Simulation summary

Calculations on Ca3CdF8 (Pm-3m) with r2SCAN shifted to the HSE06 gap yield a photon energy hν at the 10 per micron onset of direct absorption of 8.39 eV, a direct absorption coefficient at 589 nm of 0.00 per μm and an ideal solar cell efficiency η (thickness L = 0.5 μm, direct absorption) of 0.0 %.
With r2SCAN+rVV10 shifted to the HSE06 gap, we obtain for Cl6CuFr2Y (Fm-3m) a photon energy hν at the 10 per micron onset of direct absorption of 5.13 eV, a direct absorption coefficient at 589 nm of 0.00 per μm and an ideal solar cell efficiency η (thickness L = 0.5 μm, direct absorption) of 0.0 %.